Simulation summary

When an O atom (bonded to 2 In and 1 Zn; 3.11 Å from the defect) at an O vacancy holding one H (charge +1; as H on metal; the missing O was bonded to 2 In and 1 Zn; nearest metals Zn at 1.9 Å, In at 2.1 Å, In at 2.3 Å, Ga at 3.2 Å and Ga at 3.3 Å) in amorphous InGaZnO4 (cooled at 270 K/ps) is calculated with LAK on r²SCAN geometries (remark: such values missed their lab check; a learned potential made the glass), the ¹⁷O quadrupole coupling constant (C_Q) is 5.46 MHz.

When an O atom (bonded to 2 In and 2 Zn; 2.72 Å from the defect) at an O vacancy (charge +2; the missing O was bonded to 2 In, 1 Ga and 1 Zn; nearest metals Ga at 2.1 Å, Zn at 2.4 Å, In at 2.4 Å, In at 2.6 Å and Ga at 3.2 Å) in amorphous InGaZnO_x (In/Ga/Zn molar ratio 2/1/2) is calculated with HSE06 on r²SCAN geometries (remark: such values missed their lab check; a learned potential made the glass), the ¹⁷O quadrupole coupling constant (C_Q) is -2.38 MHz.

When an O atom (bonded to 4 In; 3.15 Å from the defect) at interstitial H (charge +1; as a hydroxyl; nearest metals Zn at 2.4 Å, Zn at 2.6 Å, Zn at 2.6 Å, In at 2.7 Å and In at 2.8 Å) in indium zinc oxide (amorphous, 1 In per 2 Zn) is calculated with HSE06 on r²SCAN geometries (remark: such values missed their lab check; a learned potential made the glass), the ¹⁷O quadrupole coupling constant (C_Q) is 5.03 MHz.

We ran r2SCAN meta-GGA on an O atom (bonded to 3 Ga; 3.01 Å from the defect) at interstitial H (charge +1; as a hydroxyl; nearest metals Ga at 2.4 Å, Ga at 2.5 Å, Ga at 2.5 Å, Ga at 2.7 Å and Ga at 2.8 Å) in am-Ga₂O₃ (remark: such values missed their lab check; a learned potential made the glass) and found that its ¹⁷O quadrupole coupling constant (C_Q) is 4.42 MHz and its asymmetry parameter η of the electric field gradient tensor is 0.80.

When an O atom (neighbours Zn at 1.88 Å (which has 4 O), Zn at 1.92 Å (4 O), In at 2.11 Å (6 O); 3.79 Å from the defect) at an O vacancy holding one H (charge -1; as H on metal; the missing O was bonded to 2 In and 2 Zn; nearest metals Zn at 1.9 Å, In at 2.1 Å, In at 2.1 Å, Zn at 2.5 Å and In at 3.2 Å) in amorphous In-Ga-Zn oxide (In:Ga:Zn = 5:1:6) is calculated with r2SCAN meta-GGA (remark: such values missed their lab check; a learned potential made the glass; it may ionize in a larger cell; metals trap two of the electrons, and in HSE06 such forms are almost never as stable as charge +1), the ¹⁷O quadrupole coupling constant (C_Q) is 3.93 MHz and the asymmetry parameter η of the electric field gradient tensor is 0.14.

When an O atom (bonded to 3 In and 1 Ga; 3.77 Å from the defect) at interstitial H (charge +1; as a hydroxyl; nearest metals Ga at 2.5 Å, In at 2.6 Å, In at 2.6 Å, Zn at 2.8 Å and In at 2.9 Å) in amorphous InGaZnO_x (In/Ga/Zn molar ratio 2/1/1) is calculated with HSE06 on r²SCAN geometries (remark: such values missed their lab check; a learned potential made the glass), the ¹⁷O quadrupole coupling constant (C_Q) is 2.78 MHz.

We ran r2SCAN meta-GGA on an O atom (bonded to 4 In at 2.12 to 2.35 Å) in indium zinc oxide (amorphous, 5 In per 1 Zn) (defect-free, quenched sample 2) (remark: such values missed their lab check; a learned potential made the glass) and found that its ¹⁷O quadrupole coupling constant (C_Q) is 2.52 MHz and its asymmetry parameter η of the electric field gradient tensor is 0.40.

We ran r2SCAN meta-GGA on an O atom (bonded to 1 In and 3 Zn; 3.93 Å from the defect) at interstitial H (charge -1; as H on metal; nearest metals In at 1.9 Å, In at 2.1 Å, In at 2.9 Å, In at 3.2 Å and In at 3.7 Å) in amorphous InGaZnO_x (In/Ga/Zn molar ratio 3/1/1) (remark: such values missed their lab check; a learned potential made the glass; usually not the lowest form at this charge; includes a lasting rearrangement of the glass) and found that its ¹⁷O quadrupole coupling constant (C_Q) is -3.20 MHz and its asymmetry parameter η of the electric field gradient tensor is 0.78.

We ran r2SCAN meta-GGA on an O atom (bonded to 2 In and 1 Zn; 3.17 Å from the defect) at interstitial H (charge -1; as H on metal; nearest metals Zn at 1.7 Å, In at 2.0 Å, Zn at 2.7 Å, In at 2.8 Å and In at 3.2 Å) in indium zinc oxide (amorphous, 2 In per 1 Zn) (remark: such values missed their lab check; a learned potential made the glass; usually not the lowest form at this charge) and found that its ¹⁷O quadrupole coupling constant (C_Q) is 2.80 MHz and its asymmetry parameter η of the electric field gradient tensor is 0.26.

We ran HSE06 on r²SCAN geometries on an O atom (bonded to 4 In; 2.66 Å from the defect) at an O vacancy holding one H (charge +1; as H on metal; the missing O was bonded to 2 In and 2 Ga; nearest metals Ga at 2.1 Å, In at 2.2 Å, In at 2.2 Å, Ga at 2.4 Å and In at 3.5 Å) in amorphous InGaZnO_x (In/Ga/Zn molar ratio 3/2/1) (remark: such values missed their lab check; a learned potential made the glass) and found that its ¹⁷O quadrupole coupling constant (C_Q) is -2.02 MHz.

We ran HSE06 on r²SCAN geometries on an O atom (bonded to 4 In; 2.95 Å from the defect) at interstitial H (charge +1; as a hydroxyl; nearest metals In at 2.4 Å, In at 2.6 Å, Ga at 2.7 Å, In at 3.1 Å and In at 3.3 Å) in amorphous InGaZnO_x (In/Ga/Zn molar ratio 2/2/1) (remark: such values missed their lab check; a learned potential made the glass; includes a lasting rearrangement of the glass) and found that its ¹⁷O quadrupole coupling constant (C_Q) is -2.21 MHz.

When an O atom (bonded to 2 In, 1 Ga and 1 Zn; 3.69 Å from the defect) at an O vacancy holding two H (charge 0; as two H on metals; the missing O was bonded to 3 In and 1 Zn; nearest metals In at 2.1 Å, Zn at 2.3 Å, In at 2.5 Å, In at 2.6 Å and Zn at 3.4 Å) in amorphous InGaZnO_x (In/Ga/Zn molar ratio 1/1/2) is calculated with r2SCAN meta-GGA (remark: such values missed their lab check; a learned potential made the glass; includes a lasting rearrangement of the glass), the ¹⁷O quadrupole coupling constant (C_Q) is -2.68 MHz and the asymmetry parameter η of the electric field gradient tensor is 0.69.